DFT results

Crystal & Case & Theory & Remark & E(parent bulk) − E(monoclinic P21/c bulk) [meV per cation] \\
\hline
free-standing (101) slab of polar orthorhombic (Pca21) Hf$_{0.5}$Zr$_{0.5}$O$_2$ with 8 cation layers & c-axis polarization, plane-by-plane Hf/Zr alternation, top and bottom each with 1 × (2 Cl in place of one O) per 37 Å² cell & LDA on r²SCAN+rVV10 geometries & not checked against measurements & 43.3 \\
freestanding (110)-oriented tetragonal HfO$_2$ (P42/nmc) thin film with a thickness of 2 cation layers & indices referred to a 3.6 × 3.6 × 5.2 Å cell, in-plane lattice parameters optimized, as-cut areas used, clean surfaces & PBEsol on r²SCAN+rVV10 geometries & not checked against measurements & 134.8 \\